A (100) surface slab of iron silicide (Fe10Si) (about 10 Å thick, with nickel in place of the outermost iron) was studied in optPBE-vdW, where its calculated band gap equals 0.00 eV.
Within PBEsol, Co substituting for Ru in Ti4RuNi3 intermetallic (P4/mmm) (1/4 substitution) is found to have a density of states within about 0.4 eV of the Fermi level of 1.213 states/eV per atom.
Within HISS, BaLa2Co (R3m) is found to have a density of states within about 0.4 eV of the Fermi level of 0.831 states/eV per atom.
Cd3Zn2Se2Te3 (Cm) was studied in GW (G0W0 from r2SCAN), where its calculated widest gap near the Fermi level equals 1.325 eV and its calculated gap between filled and empty levels equals 1.325 eV.
Cu substituting for As in cadmium diarsenide (CdAs2) (I4122) (1/16 substitution) was studied in PBEsol, where its substitution energy equals 1.59 eV.
the LaAsS(010) surface (Pnma) (3.9 Å thick layer) was studied in HSE06, where its calculated band gap equals 0.00 eV.
A (110) surface slab of francium selenide (Fr2Se) (about 15 Å thick, with rubidium in place of the outermost francium) was studied in r2SCAN, where its calculated smallest direct gap equals 1.677 eV.
Within r2SCAN, the (10-10) surface of Sc3Pt2Ga3 intermetallic (P-62m) (12.2 Å thick layer) is found to have a mean distance to the nearest neighbour of 2.700 Å, a distance between the film's outermost nuclei of 10.46 Å and a shortest distance between two atoms of 2.665 Å.
Within WC, the Cs2CdGeTe4(100) surface (I-42m) (4.5 Å thick layer) is found to have an electron affinity of 3.50 eV.
Within SOGGA, a neutral missing Au atom (next to 4 Ag and 8 Au) in Au2Ag intermetallic (I41/amd) (Ag-rich environment, 24 atoms per supercell) (remark: doubtful: it includes the strain energy of another functional's geometry) is found to have a defect formation energy of 1.08 eV.
C substituting for Si in stannite Cu2ZnSiTe4 (1/5 substitution) was studied in PBEsol, where its substitution energy equals 3.45 eV.
LiAgSb2O4 (Pm) was studied in r2SCAN, where its volume equals 15.7 Å³ per atom.
Within HSE06, the (001) surface of Ca2CdO3 (Immm) (20.0 Å film) is found to have an ionization potential of 4.08 eV.
Within HSE06, the La6CN2(001) surface (P-1) (8.3 Å thick layer) (remark: doubtful: it includes the strain energy of another functional's geometry) is found to have a surface energy of 0.62 J/m².
Se substituting for O (site 3 of 3) in tantalum pentoxide (Ta2O5) (Cmmm) (1/30 substitution) was studied in TASK, where its calculated widest gap near the Fermi level equals 2.288 eV and its calculated gap between filled and empty levels equals 2.288 eV. In experiments on undoped Ta2O5 (phase not stated), the band gap is 4.2 eV (300 K).
Within r2SCAN, Ni2Pd4AgBi intermetallic (P4/mmm) is found to have an elastic constant C13 of 128.2 GPa, an elastic constant C33 of 189.7 GPa, an elastic constant C44 of 58.77 GPa, a largest spin moment on one atom of 0.674 μB, an energy of mixing from Pd6AgBi and Ni6AgBi in the P4/mmm structure of 33.21 meV/atom and a Poisson's ratio (Hill average) of 0.363.
Within r2SCAN, Li substituting for Cu (site 1 of 2) in RhCu3 intermetallic (I4/mmm) (1/24 substitution) is found to have a lattice constant a of 3.693 Å, a lattice constant c of 7.127 Å, a mean distance from the doped site to its 12 nearest neighbours of 2.583 Å and a change in volume per atom of 0.009 %.
Within r2SCAN+D3(BJ), W3MoS8 (Pm) (remark: doubtful) is found to have a mean electron mass of 0.62 electron masses.
Within r2SCAN, the (100) surface of Pt2Ni8Ga intermetallic (C2/m) (12.3 Å thick layer) is found to have a surface energy of 2.39 J/m².
Within r2SCAN, a neutral Ta-on-Ir antisite in Ta4IrC2 (Cmcm) (42-atom cell) is found to have a density of states within about 0.4 eV of the Fermi level of 0.434 states/eV per atom.
Within r2SCAN+D3(BJ)-ATM, a neutral Au self-interstitial in La2Au6Al intermetallic (P-3m1) (27-atom supercell, referenced to the pure elements) is found to have a defect formation energy of 0.94 eV.
Ti substituting for Ta in tantalum disilicide (TaSi2) (P3112) (1/9 substitution) was studied in PET-MAD-S 1.6 (machine-learned potential), where its substitution energy equals -0.31 eV.
Li substituting for Au in Hf3Co2Au3 (P-62m) (1 in 9) was studied in PBEsol, where its substitution energy equals 0.95 eV.
Within r2SCAN, the (110) surface of Co2Pt3 intermetallic (I4/mmm) (3.8 Å thick layer) is found to have a net moment of 1.18 μB per atom.